DFT results

Within r2SCAN+rVV10, isopropoxodimethylaluminium adsorbed on a-Si3N4 with an areal density of 4.3 per nm² for NH2 and 4.3 per nm² for NH (1.16 nm² supercell) (remark: one patch of a glass that a learned potential made; the slab has a lower form) is found to have a μ_cell(after adsorption) − μ_cell(before adsorption), positive for the positive end outward of -0.45 e Å, a zero-point energy correction to the adsorption energy of 0.11 eV and a harmonic adsorption entropy at 250 °C and 1 bar of -234 J/(mol K).
1-hexene adsorbed on clean (100) surface of TiN (1.16 nm² supercell) was studied in r2SCAN+rVV10 (remark: crowded by its periodic images), where its μ_cell(after adsorption) − μ_cell(before adsorption), positive for the positive end outward equals 0.20 e Å, its ΔΦ equals -0.33 eV, its zero-point energy correction to the adsorption energy equals 0.00 eV and its harmonic adsorption entropy at 250 °C and 1 bar equals -180 J/(mol K).
(diisopropylamino)silane adsorbed on bare copper(111) (0.88 nm² supercell) was studied in r2SCAN+rVV10, where its μ_cell(after adsorption) − μ_cell(before adsorption), positive for the positive end outward equals 0.57 e Å, its ΔΦ equals -1.17 eV, its zero-point energy correction to the adsorption energy equals -0.06 eV and its harmonic adsorption entropy at 250 °C and 1 bar equals -203 J/(mol K).
(2,4-dimethylpentadienyl)(ethylcyclopentadienyl)ruthenium adsorbed on Cu2O(100) with 5.6 bridging OH/nm² (model of native copper oxide) (1.43 nm² supercell) was studied in r2SCAN+rVV10 (remark: crowded by its periodic images), where its μ_cell(after adsorption) − μ_cell(before adsorption), positive for the positive end outward equals 0.47 e Å, its zero-point energy correction to the adsorption energy equals 0.01 eV and its harmonic adsorption entropy at 250 °C and 1 bar equals -190 J/(mol K).
Tris(dimethylamino)silane adsorbed on bare tungsten(110) (1.13 nm² supercell) was studied in r2SCAN+rVV10, where its μ_cell(after adsorption) − μ_cell(before adsorption), positive for the positive end outward equals 0.98 e Å, its ΔΦ equals -1.58 eV, its zero-point energy correction to the adsorption energy equals 0.04 eV and its harmonic adsorption entropy at 250 °C and 1 bar equals -261 J/(mol K).
MoOCl4 adsorbed on dehydrated amorphous SiO2 with 1.4 free OH groups per nm² and strained, exposed Si atoms (1.45 nm² supercell) was studied in r2SCAN+rVV10 (remark: one patch of a glass that a learned potential made; the slab has a lower form), where its μ_cell(after adsorption) − μ_cell(before adsorption), positive for the positive end outward equals 0.26 e Å, its zero-point energy correction to the adsorption energy equals 0.01 eV and its harmonic adsorption entropy at 250 °C and 1 bar equals -183 J/(mol K).
Within r2SCAN+rVV10, benzoic acid adsorbed on amorphous HfO2 with 6.7 OH per nm² (1.19 nm² cell) (remark: one patch of a glass that a learned potential made) is found to have a μ_cell(after adsorption) − μ_cell(before adsorption), positive for the positive end outward of 0.17 e Å, a zero-point energy correction to the adsorption energy of 0.02 eV and a harmonic adsorption entropy at 250 °C and 1 bar of -201 J/(mol K).
Within r2SCAN+rVV10, MoOCl4 adsorbed on 4H-SiC(0001) slab with every top-layer silicon atom terminated by one hydrogen atom (0.98 nm² supercell) (remark: an electron probably moves on adsorption; on the hexagonally stacked one of this polytype's two terraces) is found to have a μ_cell(after adsorption) − μ_cell(before adsorption), positive for the positive end outward of -0.08 e Å, a zero-point energy correction to the adsorption energy of 0.01 eV and a harmonic adsorption entropy at 250 °C and 1 bar of -163 J/(mol K).
Within r2SCAN+rVV10, MoCl5 adsorbed on Ru(0001) precovered with one monolayer of H in threefold fcc hollows (1.01 nm² supercell) (remark: crowded by its periodic images; the adsorbed molecule is an ion) is found to have a μ_cell(after adsorption) − μ_cell(before adsorption), positive for the positive end outward of -0.62 e Å, a ΔΦ of 1.12 eV, a zero-point energy correction to the adsorption energy of 0.00 eV and a harmonic adsorption entropy at 250 °C and 1 bar of -169 J/(mol K).
MoF6 adsorbed on amorphous Ta2O5 with 4.7 OH/nm² (1.27 nm² supercell) was studied in r2SCAN+rVV10 (remark: includes a surface proton's move; one patch of a glass that a learned potential made; the slab has a lower form), where its μ_cell(after adsorption) − μ_cell(before adsorption), positive for the positive end outward equals -1.34 e Å, its zero-point energy correction to the adsorption energy equals 0.07 eV and its harmonic adsorption entropy at 250 °C and 1 bar equals -191 J/(mol K).
Benzotriazole adsorbed on amorphous Al2O3 with 7.2 OH/nm² (1.11 nm² supercell) was studied in r2SCAN+rVV10 (remark: includes a surface proton's move; one patch of a glass that a learned potential made; the slab has a lower form), where its μ_cell(after adsorption) − μ_cell(before adsorption), positive for the positive end outward equals 0.52 e Å, its zero-point energy correction to the adsorption energy equals 0.07 eV and its harmonic adsorption entropy at 250 °C and 1 bar equals -197 J/(mol K).
Butanethiol adsorbed on OH/H2O-terminated GaN(0001), with OH on 3/4 and H2O on 1/4 of the topmost Ga atoms (1.05 nm² supercell) was studied in r2SCAN+rVV10 (remark: the polar slab has an unscreened field; the slab has a lower form), where its μ_cell(after adsorption) − μ_cell(before adsorption), positive for the positive end outward equals -0.02 e Å, its zero-point energy correction to the adsorption energy equals 0.04 eV and its harmonic adsorption entropy at 250 °C and 1 bar equals -176 J/(mol K).
Within r2SCAN+rVV10, butanethiol adsorbed on bare rhodium(111) (0.99 nm² supercell) (remark: r2SCAN+rVV10's magnetism here may be an artefact) is found to have a μ_cell(after adsorption) − μ_cell(before adsorption), positive for the positive end outward of 0.65 e Å, a ΔΦ of -1.19 eV, a zero-point energy correction to the adsorption energy of 0.01 eV and a harmonic adsorption entropy at 250 °C and 1 bar of -189 J/(mol K).
Within r2SCAN+rVV10, methoxo(methyl)bis(methylcyclopentadienyl)hafnium adsorbed on hydroxylated monoclinic ZrO2(-111), with 4.5 bridging OH per nm² (1.33 nm² cell) (remark: includes a rearrangement of the surface) is found to have a μ_cell(after adsorption) − μ_cell(before adsorption), positive for the positive end outward of 0.31 e Å, a zero-point energy correction to the adsorption energy of 0.12 eV and a harmonic adsorption entropy at 250 °C and 1 bar of -262 J/(mol K).
Tricarbonyl(trimethylenemethane)ruthenium adsorbed on NH2/NH3-terminated AlN(0001), with NH2 on 3/4 and NH3 on 1/4 of the topmost Al atoms (1.00 nm² supercell) was studied in r2SCAN+rVV10 (remark: the polar slab has an unscreened field), where its μ_cell(after adsorption) − μ_cell(before adsorption), positive for the positive end outward equals 0.04 e Å, its zero-point energy correction to the adsorption energy equals 0.01 eV and its harmonic adsorption entropy at 250 °C and 1 bar equals -171 J/(mol K).
Dimethylbis(methylcyclopentadienyl)hafnium adsorbed on a-WO3 with 4.1 OH/nm² (W native oxide model) (1.46 nm² supercell) was studied in r2SCAN+rVV10 (remark: one patch of a glass that a learned potential made), where its μ_cell(after adsorption) − μ_cell(before adsorption), positive for the positive end outward equals 0.25 e Å, its zero-point energy correction to the adsorption energy equals 0.02 eV and its harmonic adsorption entropy at 250 °C and 1 bar equals -189 J/(mol K).
H2 adsorbed on bare NiSi(010), in the setting Pnma, whose b is the shortest axis (1.13 nm² cell) was studied in r2SCAN+rVV10 (remark: the slab has a lower form), where its μ_cell(after adsorption) − μ_cell(before adsorption), positive for the positive end outward equals 0.14 e Å, its ΔΦ equals -0.22 eV, its zero-point energy correction to the adsorption energy equals 0.13 eV and its harmonic adsorption entropy at 250 °C and 1 bar equals -114 J/(mol K).
Within r2SCAN+rVV10, Mo(C6H6)2 adsorbed on bare cobalt(0001) (0.84 nm² supercell) (remark: crowded by its periodic images; the adsorbed molecule has a nearly broken bond) is found to have a μ_cell(after adsorption) − μ_cell(before adsorption), positive for the positive end outward of 0.85 e Å, a ΔΦ of -1.82 eV, a zero-point energy correction to the adsorption energy of -0.11 eV and a harmonic adsorption entropy at 250 °C and 1 bar of -171 J/(mol K).